Calculated properties

DFT (r2SCAN) run on ordered Li3As0.5Sb0.5 (P-6m2, hexagonal), neutral F interstitial, 24-atom simulation cell, with respect to the elemental phases (remark: doubtful: it includes the strain energy of another functional's geometry) finished: E_form = -4.25 eV
r2SCAN+rVV10 run on CoIrTiGe (I-4m2, tetragonal), neutral Ti-on-Ge antisite defect, 32-atom simulation cell, with respect to the elemental phases finished: E_form = -0.08 eV
r2SCAN+D4 run on Ga5In2As6Sb (R3m, rhombohedral), neutral Ga-on-In antisite defect (next to 4 As), 42-atom simulation cell, with respect to the elemental phases (remark: doubtful: it includes the strain energy of another functional's geometry) finished: E_form = -0.20 eV
DFT-PBEsol run on nickeline (NiAs) (P63/mmc, hexagonal), neutral As-on-Ni antisite defect, 32-site supercell, μ_Ni at the Ni-rich limit finished: E_form = 2.83 eV
DFT (LDA) run on Al3Ca4Si (Pmm2, orthorhombic), neutral H interstitial, 32-atom simulation cell, with respect to the elemental phases (remark: doubtful: it includes the strain energy of another functional's geometry) finished: E_form = -0.81 eV
r2SCAN+SOC run on Ti2ScSr3O9 (P-3m1, trigonal), neutral vacancy on the Sr sublattice (site 1 of 2), 30-atom simulation cell, with respect to the elemental phases (remark: doubtful: it includes the strain energy of another functional's geometry) finished: E_form = 10.08 eV
rev-vdW-DF2 run on Al3Ta5 (Fmmm, orthorhombic), neutral B interstitial, 32-site supercell, μ_Al at the Al-rich limit (remark: doubtful: it includes the strain energy of another functional's geometry) finished: E_form = 0.23 eV
PET-OMat-S (machine-learned potential) run on Sn2PtFeNb2 (I-42d, tetragonal), neutral Nb-on-Fe antisite defect, 24-atom simulation cell, with respect to the elemental phases finished: E_form = 3.23 eV
DFT-PBEsol run on MgIr2 (P63/mmc), neutral Mg-on-Ir antisite (6-fold site), 36-atom cell, Ir-rich finished: E_form = 0.91 eV
DFT-PBEsol run on La8As4PSe3 (R-3m, rhombohedral), neutral vacancy on the As sublattice (site 1 of 2), 32-atom simulation cell, with respect to the elemental phases finished: E_form = 3.74 eV
DFT (r2SCAN) run on Al4InP2As3 (I-4m2, tetragonal), neutral P-on-Al antisite defect (site 2 of 2), 30-atom simulation cell, with respect to the elemental phases finished: E_form = 3.30 eV
hybrid DFT (HSE06) run on AlIn4P3As2 (Imm2, orthorhombic), neutral Al-on-As antisite defect, 30-atom simulation cell, with respect to the elemental phases (remark: doubtful: it includes the strain energy of another functional's geometry) finished: E_form = 3.41 eV
PET-OMAD-S (machine-learned potential) run on Nb4Ba3KO12 (P4/mmm, tetragonal), neutral vacancy on the Nb sublattice, 40-atom simulation cell, with respect to the elemental phases finished: E_form = 3.82 eV
r2SCAN+rVV10 run on Pt3TeS4Se, neutral Te-on-Se antisite defect in a sheet, 36-atom simulation cell, with respect to the elemental phases finished: E_form = 0.31 eV
DFT-PBEsol run on W4VSi10 (Fmmm, orthorhombic), neutral vacancy on the W sublattice (site 2 of 2), 45-atom simulation cell, with respect to the elemental phases finished: E_form = 3.56 eV
DFT-PBEsol run on GeSi4C4Sn (Cm, monoclinic), neutral vacancy on the C sublattice (4-fold site), 30-atom simulation cell, with respect to the elemental phases (remark: doubtful: the cell isn't fully relaxed) finished: E_form = 3.21 eV